Simulation summary

formula & space group & case & theory & remark & result \\
\hline
alpha-quartz silicon(IV) oxide & - & H_{i}–F_{O}, spin-1/2 center with charge -1 and roughly C1 symmetry & hybrid DFT (HSE06) & this charge is never the stable one & net spin on all the F atoms 0.04 electrons; net spin on all the H atoms 0.24 electrons; net spin on all the O atoms 0.20 electrons; net spin on all the Si atoms 0.52 electrons \\
bixbyite diindium trioxide & Ia-3 & N_{O}–F_{O}, spin-1/2 center with charge +1 and roughly C1 symmetry & hybrid DFT (HSE06) & - & net spin on all the F atoms 0.01 electrons; net spin on all the In atoms 0.00 electrons; net spin on all the N atoms 0.86 electrons; net spin on all the O atoms 0.13 electrons \\
monoclinic hafnium(IV) oxide & P21/c & F_{O}–F_{O}, S = 1/2 center of charge -1 and roughly C1 symmetry, on one O site coordinated by 3 Hf at 2.08 Å on average and another by 3 Hf at 2.08 Å on average & PBEsol on HSE06 geometries & - & net spin on all the F atoms 0.03 electrons; net spin on all the Hf atoms 0.65 electrons; net spin on all the O atoms 0.33 electrons \\
hexagonal gallium mononitride & - & H_{i}–F_{i}, spin-1/2 center with charge +1 and roughly C1 symmetry & PBEsol on HSE06 geometries & a lower, rearranged state exists & net spin on all the F atoms 0.11 electrons; net spin on all the Ga atoms 0.01 electrons; net spin on all the H atoms 0.04 electrons; net spin on all the N atoms 0.84 electrons \\